Simulation summary

## SrCa2Ir (space group Cmcm), neutral Ir vacancy, 24-atom cell
SOGGA11 results
density of states within about 0.4 eV of the Fermi level: 0.610 states/eV per atom

## Ir6MoV (space group P-6m2)
DFT-PBEsol results
bulk modulus: 365 GPa

## Pd2FeS2 (space group Ibam)
DFT-r2SCAN results
density of states within about 0.4 eV of the Fermi level: 0.512 states/eV per atom

## Al2ZnSc2 (space group P4/mbm)
PET-OMat-S (machine-learned potential) results
energy of formation: -0.40 eV per atom

## Al3Au2PtZr2Hf (space group Amm2), copper-for-gold substitution, 1 of 8 replaced
DFT-r2SCAN results
lattice constant a: 4.103 Å
lattice constant b: 11.63 Å
lattice constant c: 6.769 Å
mean distance from the doped site to its 9 nearest neighbours: 2.736 Å
change in volume per atom: -0.892 %

## Ga2ZnLa2 (space group C2/m), neutral gallium monovacancy (9-fold site), 30-atom supercell, referenced to the pure elements
PET-OMAD-S (machine-learned potential) results
defect formation energy: 1.43 eV

## CuAgCs2Br6 (space group I4/mmm), barium-for-cesium substitution, 12.5% Ba doping
DFT-r2SCAN results
remark: doubtful
net spin moment of the cell: 1 μB

## MoReS3Se (space group Cm), sheet, 3 layers
rVV10 results
calculated band gap: 0.00 eV

## AgCo4Nb (space group F-43m)
PBEsol+DMFT results
largest lasting moment of a d shell in the paramagnet: 0.508 μB
largest instantaneous moment of a d shell: 1.771 μB

## AgY2Se (space group Cmcm), (110) surface plane, slab thickness = 7.8 Å
HSEsol results
calculated band gap: 0.00 eV

## Zn5PdPt4 (space group P4/mmm), (101) surface plane, slab thickness = 11.2 Å
PET-MAD-S 1.6 (machine-learned potential) results
surface energy: 1.82 J/m²

## SnLi2F6 (space group P42/mnm), (001) surface plane, slab thickness = 9.2 Å
MS-PBEl results
calculated band gap: 6.13 eV

## NaLiH2Se2 (space group Pnn2)
MS1 results
hole mass (harmonic mean over directions): 1.115 m_e

## GaZn2Sc (space group P4/mmm), neutral gallium monovacancy, 32-atom supercell
HSEsol results
density of states within about 0.4 eV of the Fermi level: 0.438 states/eV per atom

## Ag3Au2Y3 (space group P-62m), (10-10) surface plane, slab thickness = 6.4 Å
DFT-HSE06 results
density of states within about 0.2 eV of the Fermi level: 0.534 states/eV per atom

## ZnLiRbO2 (space group I-4m2), (100) surface plane, slab thickness = 7.0 Å
DFT (LDA) results
surface energy: 1.03 J/m²

## Ni7In3 (space group C2/m)
PET-OMat-S (machine-learned potential) results
lowest optical phonon at the zone centre (negative if imaginary): 78.80 cm⁻¹

## In3PSb2 (space group P-3m1), germanium-for-phosphorus substitution, 1 of 4 replaced
DFT-r2SCAN results
density of states within about 0.4 eV of the Fermi level: 0.483 states/eV per atom

## Ti5C4O (space group Immm), (010) surface, 8.5 Å film
DFT-r2SCAN results
mean distance to the nearest neighbour: 2.072 Å
distance between the film's outermost nuclei: 6.593 Å
shortest distance between two atoms: 2.003 Å

## Sn2PtS3Se3 (space group P3m1)
PBEsol+D3(BJ) results
remark: doubtful: it relaxed to a cell whose proportions differ from the given one's by over 8%
energy of formation: -0.46 eV per atom

## ZnPd4Sc2Y (space group R-3m), (11-20) surface plane, slab thickness = 4.6 Å
DFT-r2SCAN results
work function: 3.43 eV

## Bi3Sr5O (space group Fmmm), neutral antisite strontium on the bismuth sublattice (site 1 of 3), 36-atom supercell
DFT-PBEsol results
mean outward shift of the defect site's first shell of neighbours: 0.297 Å
largest shift of a host atom: 0.326 Å

## Nb4Ta2CN5 (space group P-6m2), antimony-for-nitrogen substitution (site 1 of 3), 1 of 20 replaced
MACE-MPA-0 (machine-learned potential) results
substitution energy: 8.63 eV

## TaBa2As3 (space group Cmcm)
DFT-r2SCAN results
lattice constant a: 12.97 Å
lattice constant b: 9.179 Å
lattice constant c: 5.783 Å
density: 6.566 g/cm³
mean distance to the nearest neighbour: 2.798 Å
shortest distance between two atoms: 2.461 Å